Computed values

At the DFT (PBE) level, ordered Cd0.5Zn0.5In2O4 in F-43m, No. 216 shows an effective mass of electrons of 0.18 m_0.